First-principles data

Q: What does DFT (r2SCAN) give for Hf2GaN (R3m, rhombohedral)?
A: The atomic volume is 15.4 Å^3/atom.

Q: What does r2SCAN+rVV10 give for C18H12CuN2O2 (P21/c, monoclinic)?
A: The magnetic moment is 0.03 Bohr magnetons per atom.

Task: estimate the DFT (r2SCAN) result for Ag4ZnGa4 (I4/mmm).
Answer: absorptive part of the interband relative permittivity at 0.5 eV 100, absorptive part of the interband relative permittivity at 0.75 eV 106, absorptive part of the interband relative permittivity at 1 eV 80, absorptive part of the interband relative permittivity at 1.25 eV 59, absorptive part of the interband relative permittivity at 1.5 eV 46 and absorptive part of the interband relative permittivity at 2 eV 22

Task: estimate the hybrid DFT (HSE06) result for (NH4)2S (Fm-3m, cubic).
Answer: computed energy gap 4.53 eV

Task: estimate the DFT (r2SCAN) result for YSc6Zr (P-6m2, hexagonal).
Answer: density of states at the Fermi level 1.05 per eV per atom

Q: What does DFT (r2SCAN) give for WCo7 (P-6m2, hexagonal)?
A: The density of states at the Fermi level is 0.96 per eV per atom.

Q: What does DFT (r2SCAN) give for Sc4HfIr5 (P4/mmm, tetragonal)?
A: The compression modulus is 182 GPa.

Task: estimate the r2SCAN+U result for Na2LiUBr6 (P21/c, monoclinic).
Answer: saturation magnetisation μ_0M_s 0.12 T

Q: What does DFT (r2SCAN) give for Y4AlSeS2 (P2/m, monoclinic)?
A: The V_zz at the Al nucleus is 2.92 ×10²¹ V/m², the EFG asymmetry (Al) is 0.12, the Al quadrupolar coupling constant C_Q (absolute value) is 10.4 MHz, the highest-frequency Al NQR line is 3.10 MHz, the V_zz at the Se nucleus is 4.58 ×10²¹ V/m² and the EFG asymmetry (Se) is 0.23.

Q: What does r2SCAN+rVV10 give for LaYIn2Se4 (P2/m, monoclinic)?
A: The In 5p PDOS per atom integrated over occupied states is 0.9, the Se 4p PDOS per atom integrated over occupied states is 4.6 and the occupied Se 4p band center relative to the valence band maximum is -3.06 eV.

Task: estimate the DFT (r2SCAN) result for BaMg2InSi (I4mm).
Answer: modulus of rigidity 34.5 GPa, Young's modulus of elasticity 82.2 GPa, Poisson's ratio ν 0.19, crystal density 4.08 g/cc, bulk modulus under hydrostatic loading 44.3 GPa and elastic anisotropy (universal index) 0.26

Q: What does r2SCAN+U+rVV10 give for HgFeBrF4 (C2/m, monoclinic)?
A: The formation energy relative to the convex hull is 133 meV/atom, the crystal density is 5.21 g/cc and the formation energy with SOC is -1.835 eV/atom.

Q: What does DFT (r2SCAN) give for BiBS3O12 (C2/c, monoclinic)?
A: The hole effective mass along [010] is 19 m₀, the m_h* (⊥ ab plane) is 30 m₀ and the hole mass along the a-axis is 44 m₀.

Q: What does DFT (r2SCAN) give for BaPd5Sb3 (Cmcm, orthorhombic)?
A: The mean Ba Bader volume is 27.9 Å³, the mean Pd Bader volume is 19.7 Å³ and the mean Sb Bader volume is 22.9 Å³.

Q: What does DFT (r2SCAN) give for LiPdGa2 (Fm-3m) (remark: metallic, and in good metals electrons carry most of the heat)?
A: The κ_e (Wiedemann–Franz, 300 K) is 69 W m⁻¹ K⁻¹, the K/μ is 3.03, the longitudinal wave speed c_L is 4.45 km s⁻¹, the sound velocity v_T (shear mode) is 2.13 km s⁻¹, the Debye velocity is 2.39 km s⁻¹, the Debye temperature T_D is 294 K and the κ_min is 0.82 W m⁻¹ K⁻¹.

Task: estimate the r2SCAN+U result for Mn3V(PO4)6 (R3, rhombohedral).
Answer: mean Mn Bader volume 6.5 Å³, mean V Bader volume 6.0 Å³, mean P Bader volume 2.8 Å³ and mean O Bader volume 14.8 Å³